Calculated properties

formula & symmetry & functional & result \\
\hline
monoclinic V$_3$Sb$_2$ & C2/m & r2SCAN meta-GGA & elastic tensor component C$_{44}$ 77.2 GPa; elastic tensor component C$_{55}$ 64.6 GPa; elastic tensor component C$_{66}$ 64.9 GPa; elastic tensor component C$_{15}$ 9.7 GPa; elastic tensor component C$_{25}$ -4.8 GPa; elastic tensor component C$_{35}$ 9.5 GPa \\
YMg2Sn & P4/mmm & r2SCAN meta-GGA & absorption cross section per unit volume of a small sphere in water from 400 to 700 nm 15 μm²/μm³; absorption cross section per unit volume of a small sphere in water from 700 to 1350 nm 6.5 μm²/μm³ \\
orthorhombic KCuCm$_2$Se$_4$ & Cmcm & r2SCAN+rVV10 & net magnetisation 0.00 μB per formula unit \\
tetragonal Hf$_3$Ag$_2$ & I4/mmm & r2SCAN meta-GGA & interband imaginary permittivity ε″ at 0.5 eV 71; interband imaginary permittivity ε″ at 0.75 eV 38; interband imaginary permittivity ε″ at 1 eV 22; interband imaginary permittivity ε″ at 1.25 eV 16; interband imaginary permittivity ε″ at 1.5 eV 18; interband imaginary permittivity ε″ at 2 eV 24 \\
tetragonal LaY$_2$SnN & P4/mmm & r2SCAN meta-GGA & 5d-projected electron count per La site in the occupied bands 2.1; E$_F$-referenced center of mass of the occupied La 5d partial DOS -2.49 eV; 4f-projected electron count per La site in the occupied bands 0.2; E$_F$-referenced center of mass of the occupied La 4f partial DOS -2.30 eV; 4d-projected electron count per Y site in the occupied bands 1.8; E$_F$-referenced center of mass of the occupied Y 4d partial DOS -2.32 eV \\
cubic Fr$_2$NaTlI$_6$ & Fm$\bar{3}$m & r2SCAN+rVV10 & cell volume per atom 44.2 Å³ per atom \\
monoclinic VMoTe$_4$ & Cm & HSE06 hybrid DFT & theoretical band gap E$_g$ 0.00 eV \\
SrCaCu2Ge2 & P-3m1 & r2SCAN meta-GGA & Fermi-level DOS projected onto Sr 4d orbitals (per eV per Sr atom) 0.43; Fermi-level DOS projected onto Ca 3d orbitals (per eV per Ca atom) 0.40; Fermi-level DOS projected onto Cu 3d orbitals (per eV per Cu atom) 0.24; Fermi-level DOS projected onto Ge 4s orbitals (per eV per Ge atom) 0.020; Fermi-level DOS projected onto Ge 4p orbitals (per eV per Ge atom) 1.09 \\
V2MoFe & Fm-3m & r2SCAN meta-GGA & logarithmic volume derivative of the magnetic moment 3.06; incompressibility K 164 GPa \\
trigonal ScInIrO$_6$ & P$\bar{3}$1c & r2SCAN meta-GGA & formation energy per atom -1.84 eV atom⁻¹ \\
orthorhombic MgCu$_5$Zn$_2$ & Immm & r2SCAN meta-GGA & average volume of magnesium atoms by Bader partitioning 5.7 Å³; average volume of copper atoms by Bader partitioning 13.9 Å³; average volume of zinc atoms by Bader partitioning 14.2 Å³ \\
Rb3Pb2PaO6 & P-3m1 & r2SCAN meta-GGA & 4p-projected electron count per Rb site in the occupied bands 5.9; band center ε_4p − E$_{VBM}$ of occupied Rb states -9.73 eV; 6s-projected electron count per Pb site in the occupied bands 1.6; band center ε_6s − E$_{VBM}$ of occupied Pb states -6.08 eV; 6p-projected electron count per Pb site in the occupied bands 1.4; band center ε_6p − E$_{VBM}$ of occupied Pb states -2.11 eV \\
Pu2C3-type Th$_2$C$_3$ & - & r2SCAN meta-GGA & interband imaginary permittivity ε″ at 3 eV 8.6; interband imaginary permittivity ε″ at 5 eV 8.9 \\
triclinic C$_{10}$H$_{18}$Cl$_3$N$_2$O$_5$Tb & P$\bar{1}$ & r2SCAN+rVV10 & energy offset between the first and second valence bands 0.00 eV \\
orthorhombic La$_2$Pd$_3$Ga$_2$ & Cmcm & r2SCAN meta-GGA & real part of the relative permittivity at 633 nm -2.1; ε″(633 nm) 15 \\
orthorhombic CaNi(AsO$_4$)(OH) & P2$_1$2$_1$2$_1$ & r2SCAN+U & VB1–VB2 splitting in the spin channel of the VBM 0.36 eV \\